Calculated properties

GGA-PBEsol predicts that GeNi₇ (Fm3̄m) has a bulk modulus of 224 GPa.
r²SCAN gives La₃OSn (Pm3̄m) a bulk modulus of 75 GPa.
r²SCAN gives quaternary Heusler CoMnNiSn (F4̄3m) a bulk modulus of 154 GPa.
r²SCAN predicts that B₂Co₃Sc (P6/mmm) has a bulk modulus of 226 GPa.
LDA gives Co₃Ga₃V₂ (Immm) a bulk modulus of 218 GPa.
r²SCAN+rVV10 gives In₂Se₄Zn (I4̄) a bulk modulus of 38 GPa.
r²SCAN+rVV10 predicts that Cd₄NaO₅ (Immm) has a bulk modulus of 128 GPa.
r²SCAN+rVV10 gives As₆Ca₅Sn₂ (Pbam) a bulk modulus of 50 GPa.
r²SCAN predicts that half-Heusler CoSbTi (F4̄3m) has a bulk modulus of 154 GPa.
r²SCAN gives Ba₂IInO₃ (P4/nmm) a bulk modulus of 32 GPa.
r²SCAN predicts that Co₂LiS₄ (Fd3̄m) has a bulk modulus of 86 GPa.
r²SCAN+rVV10 gives S₃SeSi₄ (P1̄) a bulk modulus of 28 GPa.
r²SCAN gives SrYCu10 (Pmmm) a bulk modulus of 105 GPa.
r²SCAN predicts that B₄Ba₂Se₁₃ (P2₁/c) has a bulk modulus of 22 GPa.
r²SCAN predicts that CuScSi (P6̄2m) has a bulk modulus of 120 GPa.
r²SCAN predicts that Ge₄Ni₄Pr₃ (Immm) has a bulk modulus of 109 GPa.
r²SCAN predicts that BaRh2Ga2 (I4/mmm) has a bulk modulus of 56 GPa.
r²SCAN+U predicts that F₆MnRe (R3̄) has a bulk modulus of 17 GPa.
r²SCAN predicts that F₂Mg (Pa3̄) has a bulk modulus of 116 GPa. Experiment gives F2Mg (Pa-3) a bulk modulus of 123 GPa (PdF2 type).
r²SCAN gives Ge₄MnNi₁₅ (P4/mmm) a bulk modulus of 207 GPa.
r²SCAN predicts that LiScSi₂ (Cmcm) has a bulk modulus of 49 GPa.
r²SCAN predicts that AlO₃Sc (P6₃cm) has a bulk modulus of 204 GPa. As measured, AlO3Sc (orthorhombic perovskite, Pnma) has a bulk modulus of 218 GPa (298 K).
r²SCAN gives F₄Mn₃O₂ (P4₂/mnm) a bulk modulus of 105 GPa.
r²SCAN+rVV10 predicts that AgAlCd₂Te₄ (I4̄2m) has a bulk modulus of 46 GPa.